Simulation summary

gas-phase ligand exchange MgCp2 + AlCl3 → MgCpCl + AlCpCl2 by collision-limit rate theory on ωB97M-V//ωB97X-D3(BJ) (remark: not checked against measurements; no saddle was found, and the real rate may be far lower; the pair may be trapped as a complex) → upper bound on log₁₀(k$_{∞}$/k$_{coll}$) at 100 °C -0.1, upper bound on log₁₀(k$_{∞}$/k$_{coll}$) at 200 °C -0.1, upper bound on log₁₀(k$_{∞}$/k$_{coll}$) at 300 °C -0.1, upper bound on log₁₀(k$_{∞}$/k$_{coll}$) at 400 °C -0.1
protonolysis reaction YCl$_{3}$(g) + H$_{2}$O$_{2}$(g) → Y(OOH)Cl$_{2}$(g) + HCl(g) by collision-limit rate theory on ωB97M-V//ωB97X-D3(BJ) (remark: this method missed its lab check on rates; no saddle was found, and the real rate may be far lower) → upper bound on log₁₀(k$_{∞}$/k$_{coll}$) at 100 °C -0.8, upper bound on log₁₀(k$_{∞}$/k$_{coll}$) at 200 °C -0.7, upper bound on log₁₀(k$_{∞}$/k$_{coll}$) at 300 °C -0.7, upper bound on log₁₀(k$_{∞}$/k$_{coll}$) at 400 °C -0.6
gas-phase protolysis Ir(acac)(cod) + (CH3)3CNH2 → Ir((CH3)3CNH)(cod) + Hacac, Hacac: acetylacetone (enol), acac: acetylacetonate, cod: 1,5-cyclooctadiene by collision-limit rate theory on ωB97M-V//ωB97X-D3(BJ) (remark: this method missed its lab check on rates; no saddle was found, and the real rate may be far lower) → upper bound on log₁₀(k$_{∞}$/k$_{coll}$) at 100 °C -20.4, upper bound on log₁₀(k$_{∞}$/k$_{coll}$) at 200 °C -16.0, upper bound on log₁₀(k$_{∞}$/k$_{coll}$) at 300 °C -13.1, upper bound on log₁₀(k$_{∞}$/k$_{coll}$) at 400 °C -11.1
protonolysis reaction Ti(CH$_{3}$)Cl$_{3}$(g) + HCOOH(g) → Ti(HCOO)(CH$_{3}$)Cl$_{2}$(g) + HCl(g) by collision-limit rate theory on ωB97M-V//ωB97X-D3(BJ) (remark: this method missed its lab check on rates; no saddle was found, and the real rate may be far lower; a second search found a slower path, over a saddle) → upper bound on log₁₀(k$_{∞}$/k$_{coll}$) at 100 °C -2.7, upper bound on log₁₀(k$_{∞}$/k$_{coll}$) at 200 °C -2.3, upper bound on log₁₀(k$_{∞}$/k$_{coll}$) at 300 °C -2.1, upper bound on log₁₀(k$_{∞}$/k$_{coll}$) at 400 °C -1.9
the gas-phase protolysis ZnCl2 + (CH3)3CNH2 → Zn((CH3)3CNH)Cl + HCl by collision-limit rate theory on ωB97M-V//ωB97X-D3(BJ) (remark: this method missed its lab check on rates; no saddle was found, and the real rate may be far lower) → upper bound on log₁₀(k$_{∞}$/k$_{coll}$) at 100 °C -13.9, upper bound on log₁₀(k$_{∞}$/k$_{coll}$) at 200 °C -10.9, upper bound on log₁₀(k$_{∞}$/k$_{coll}$) at 300 °C -9.0, upper bound on log₁₀(k$_{∞}$/k$_{coll}$) at 400 °C -7.6